bare (010) surface of NiSi (space group Pnma, b < a and b < c), C atom (bonded to O and W, and to Si of the surface) of intact adsorbed W(CO)6, 0.89 nm⁻² coverage by r2SCAN on r2SCAN+rVV10 geometries (remark: the thin slab distorts; the surface is metastable, as it has a lower form; a bond of the surface opens) → Bader effective charge of carbon in the ground state -0.26 e, Bader atomic charge q(C) in the core-hole final state, hole charge counted -0.76 e, core-hole-induced increase in the adsorbate's Bader electron count (overestimates CT) 1.00